Calculations on a CsCl-type NdCd(110) contact on cubic iron monosilicide (110) with r²SCAN+rVV10 with HSE06 band edges (remark: this method failed a lab check: a barrier's change between two metals on one substrate; 4f levels left out) yield an electron barrier of 0.797 eV and a hole barrier of 0.659 eV. With r²SCAN+rVV10 with HSE06 band edges, we obtain for a FeB-type zirconium monogermanide (110) contact on tetragonal CuBSe2(101) (remark: this method failed a lab check: a barrier's change between two metals on one substrate) an electron barrier of 1.22 eV and a hole barrier of 1.13 eV. With r²SCAN with HSE06 band edges, we obtain for germanium(111) with a trivanadium silicide overlayer an electron barrier of 0.573 eV and a hole barrier of 0.0793 eV. Calculations on a δ-NbN(100) contact on cubic potassium magnesium fluoride (100) with r²SCAN+rVV10 with HSE06 band edges (remark: this method failed a lab check: a barrier's change between two metals on one substrate) yield an electron barrier of 2.88 eV and a hole barrier of 6.92 eV.